Simulation summary

Hg2ZnTe3 (#44) | DFT-PBE | energy of formation: -0.24 eV per atom
Na2Au2PbGe (#8) | PET-OMat-S (machine-learned potential) | energy of formation: -0.28 eV per atom
MoWO6 (#99) | DFT-PBEsol | energy of formation: -2.08 eV per atom
Ir2Cu (#140) | RPBE (remark: doubtful: it includes the strain energy of another functional's geometry) | energy of formation: 0.47 eV per atom
In3Al2P5 (#119) | DFT-PBEsol | energy of formation: -0.34 eV per atom
wurtzite ZnTe (P63mc) | SevenNet-0 (machine-learned potential) | energy of formation: -0.49 eV per atom [experiment: ZnTe (F-43m): formation enthalpy -28.1 kcal/mol (298 K)]
WGeSi (#107) | optB86b-vdW (remark: doubtful: it includes the strain energy of another functional's geometry) | energy of formation: -0.10 eV per atom
Ti3Cr2N5 (#12) | DFT-PBEsol | energy of formation: -1.37 eV per atom
Sc2Nb2Al3GaSb4 (#8) | DFT-PBEsol | energy of formation: -0.32 eV per atom
W3Mo2Si10 (Fmmm) | DFT-PBEsol | energy of formation: -0.51 eV per atom
Hf2GeSiO8 (#82) | r2SCAN+rVV10 | energy of formation: -3.17 eV per atom
Mg3ZnS2Se2 (#42) | WC (remark: doubtful: it includes the strain energy of another functional's geometry) | energy of formation: -1.16 eV per atom
CdZnSe2 (#156) | DFT (LDA) | energy of formation: -0.58 eV per atom
testibiopalladite (PdSbTe) | revTPSS (remark: doubtful: it includes the strain energy of another functional's geometry) | energy of formation: -0.36 eV per atom
delta-GaSe, free-standing 2D crystal, 1L | PET-OMat-S+D3(BJ) (machine-learned potential) | energy of formation: -0.50 eV per atom
MgHf2O5 (#63) | DFT (LDA) (remark: doubtful: it includes the strain energy of another functional's geometry) | energy of formation: -3.61 eV per atom
Fe2TeSe3 (Pm) | DFT (LDA) | energy of formation: -0.33 eV per atom
Li4PH (#88) | DFT-PBEsol | energy of formation: -0.53 eV per atom
Cs2YAgF6 (Fm-3m) | r2SCAN+D3(BJ) (remark: doubtful: it includes the strain energy of another functional's geometry) | energy of formation: -3.24 eV per atom
CoNi3Ge2Si2 (#6) | DFT-PBEsol | energy of formation: -0.47 eV per atom
RuNiSi4 (#123) | DFT-PBEsol | energy of formation: -0.42 eV per atom
alpha-WB (#141) | DFT-PBE | energy of formation: -0.37 eV per atom [experiment: formation enthalpy -17 kcal/mol (298 K)]
KZn4AsO3 (#187) | DFT-PBE | energy of formation: -0.94 eV per atom
Ag2Cu3Al5 (#12) | PW91 (remark: doubtful: it includes the strain energy of another functional's geometry) | energy of formation: -0.14 eV per atom
Si5CGe4 (#119) | DFT-PBE | energy of formation: 0.22 eV per atom
PtNiCuAl2 (P3m1) | revPBE (remark: doubtful: it includes the strain energy of another functional's geometry) | energy of formation: -0.49 eV per atom
Co2AsSb (#8) | DFT (LDA) (remark: doubtful: it includes the strain energy of another functional's geometry) | energy of formation: -0.19 eV per atom
Heusler NbNi2Al | DFT-PBEsol | energy of formation: -0.46 eV per atom
Zn5HgS6 (#6) | DFT-PBEsol | energy of formation: -0.69 eV per atom
GaHg (#198) | PET-MAD-S 1.6 (machine-learned potential) | energy of formation: 0.19 eV per atom
Hf3Ni2Si3 (#63) | DFT-PBEsol | energy of formation: -0.94 eV per atom
Ga2TeSe (#156) | PBE+D4 (remark: doubtful: it includes the strain energy of another functional's geometry) | energy of formation: -0.39 eV per atom